Computed values

SnSi2CGe2 (space group Cm), (010) surface, 5.5 Å film by LDA => density of electronic states g(E) within roughly 0.2 eV on either side of the Fermi level 0.353 states/eV per atom
orthorhombic NbTaAsP (space group Imm2, orthorhombic), (010) slab, 6.8-Å-thick slab by r²SCAN => density of electronic states g(E) within roughly 0.2 eV on either side of the Fermi level 0.435 states/eV per atom